Crystal & Case & Theory & Remark & Barrier to migrate 10 Å from its lowest site [eV] \\
\hline
K interstitial in a-Al$_3$O$_3$N & total charge +1, sample mean over the set of cells & PBEsol on r2SCAN geometries & not checked against measurements; a learned potential made the glass; a lower path may be missing & 3.55 \\
interstitial Ag in a-Si:H with 10 at.% H & total charge 0, sample mean over the set of cells & r2SCAN+rVV10 on r2SCAN geometries & not checked against measurements; a learned potential made the glass; charge or spin leaves the guest in some cells; a saddle is unconfirmed & 1.40 \\
one La interstitial in carbon-doped oxide (SiCOH) with one in four bridges being CH$_2$ & total charge +1, sample mean over the set of cells & PBEsol on r2SCAN geometries & not checked against measurements; the glass is a bond-switching model; a lower path may be missing; a saddle is unconfirmed & 2.41 \\
La interstitial in a-Si$_2$N$_2$O & total charge +1, sample mean over the set of cells & r2SCAN+rVV10 on r2SCAN geometries & not checked against measurements; a learned potential made the glass; the guest binds to a flaw of the glass in some cells; a lower path may be missing & 6.50 \\
excess Ca atom dissolved in OSG (SiCOH) with 1 methyl : 3 Si & total charge +2, sample mean over the set of cells & r2SCAN+rVV10 on r2SCAN geometries & not checked against measurements; the glass is a bond-switching model & 1.26 \\
an extra K atom in hydrogenated amorphous silicon nitride (SiN:H) with 20% H & charge 0, mean over cells & r2SCAN+rVV10 on r2SCAN geometries & not checked against measurements; the glass is a bond-switching model; charge or spin leaves the guest in some cells; a lower path may be missing; the guest binds to a flaw of the glass in some cells & 2.22 \\
an extra Na atom in organosilicate glass (SiCOH) with two methyl groups to three Si & charge 0, mean over cells & DD-PBE0 on r2SCAN geometries & not checked against measurements; the glass is a bond-switching model; charge or spin leaves the guest in some cells & 0.44 \\
Na interstitial in a-LaAlO$_3$ & total charge +1, sample mean over the set of cells & PBEsol on r2SCAN geometries & not checked against measurements; a learned potential made the glass & 1.79 \\
single Bi atom inserted into an organosilicate glass network (SiCOH) with a 2:3 ratio of methyl groups to Si atoms & total charge 0, sample mean over the set of cells & HSE06 on r2SCAN geometries & not checked against measurements; the glass is a bond-switching model & 1.29 \\
Ru interstitial in a-LaAlO$_3$ & total charge +2, sample mean over the set of cells & HSE06 on r2SCAN geometries & not checked against measurements; a learned potential made the glass; a lower path may be missing & 3.38 \\
single Mg interstitial in bond-switching amorphous SiO$_2$ of ordinary density & total charge +2, sample mean over the set of cells & r²SCAN & not checked against measurements; the glass is a bond-switching model & 1.18 \\
an extra Co atom in fluorosilicate glass (SiOF) with 7% F & charge 0, mean over cells & r2SCAN+rVV10 on r2SCAN geometries & not checked against measurements; the glass is a bond-switching model & 1.08 \\
interstitial K in a-C:H (36 at.% H) & total charge 0, sample mean over the set of cells & r2SCAN+rVV10 on r2SCAN geometries & not checked against measurements; the glass is a bond-switching model; charge or spin leaves the guest in some cells; an electronic state is unsure & 1.55 \\
single Tl atom inserted into an organosilicate glass network (SiCOH) with a 2:3 ratio of methyl groups to Si atoms & total charge +1, sample mean over the set of cells & HSE06 on r2SCAN geometries & not checked against measurements; the glass is a bond-switching model & 0.78 \\
an extra La atom in amorphous La2O3 & charge +3, mean over cells & r²SCAN & not checked against measurements; a learned potential made the glass; a saddle is unconfirmed; may be too low, as a lower state was found; a lower path may be missing & 5.69 \\
interstitial Be impurity in hydrogenated silicon carbonitride dielectric (amorphous SiCN:H, [H] = 39 at.%) & total charge 0, sample mean over the set of cells & PBEsol on r2SCAN geometries & not checked against measurements; the glass is a bond-switching model; a lower path may be missing & 3.28 \\